According to binary-encounter-Bethe (BEB) theory on G0W0 levels//ωB97X-D3(BJ), gaseous SnF4(NHMe2) (name: (dimethylamine)tetrafluorotin) (remark: not checked against measurements) has a total electron ionization cross section at 200 eV of 13.4 Å², a total electron ionization cross section at 500 eV of 8.44 Å² and a total electron ionization cross section at 1000 eV of 5.27 Å².
At the binary-encounter-Bethe (BEB) theory on G0W0 levels//ωB97X-D3(BJ) level, gaseous CF3SO3H (name: trifluoromethanesulfonic acid) (remark: not checked against measurements) shows a total electron ionization cross section at 200 eV of 10.7 Å², a total electron ionization cross section at 500 eV of 6.94 Å² and a total electron ionization cross section at 1000 eV of 4.39 Å².
According to binary-encounter-Bethe (BEB) theory on G0W0 levels//ωB97X-D3(BJ), gaseous CO2 (name: carbon dioxide) (remark: not checked against measurements) has a total electron ionization cross section at 200 eV of 3.65 Å², a total electron ionization cross section at 500 eV of 2.33 Å² and a total electron ionization cross section at 1000 eV of 1.47 Å².
At the binary-encounter-Bethe (BEB) theory on G0W0 levels//ωB97X-D3(BJ) level, gaseous CaF2 (name: calcium difluoride) (remark: not checked against measurements) shows a total electron ionization cross section at 200 eV of 4.82 Å², a total electron ionization cross section at 500 eV of 3.07 Å² and a total electron ionization cross section at 1000 eV of 1.92 Å².
At the binary-encounter-Bethe (BEB) theory on G0W0 levels//ωB97X-D3(BJ) level, gaseous MoH2F4 (name: tetrafluorodihydridomolybdenum) (remark: not checked against measurements) shows a total electron ionization cross section at 200 eV of 8.92 Å², a total electron ionization cross section at 500 eV of 5.83 Å² and a total electron ionization cross section at 1000 eV of 3.70 Å².
At the binary-encounter-Bethe (BEB) theory on G0W0 levels//ωB97X-D3(BJ) level, gaseous SnF4(thf) (name: tetrafluoro(tetrahydrofuran)tin) (remark: not checked against measurements) shows a total electron ionization cross section at 200 eV of 16.3 Å², a total electron ionization cross section at 500 eV of 10.2 Å² and a total electron ionization cross section at 1000 eV of 6.37 Å².